Computed values

SnZn$_{2}$SiAs$_{4}$ (space group I$\bar{4}$) / HSE06 / a: 5.755 Å / unit-cell parameter c: 11.37 Å / density: 5.089 g/cm3 / mean nearest-neighbour (NN) spacing: 2.429 Å / mean interatomic distance between arsenic and its 4 nearest neighbouring atoms: 2.485 Å